Computed values

1. O dangling bond (backed by one Si) with added CH3 near the interface of SiO2 on the polar faces of 4H-SiC, 3.3 Å into the amorphous SiO2 from interface 1, the Si face, (0001), of 4H-SiC against SiO2: HSE (remark: one site in one model; a lower structure may be missing; this method missed its lab check) ε(+2/0) − E_VBM, 4H-SiC 0.69 eV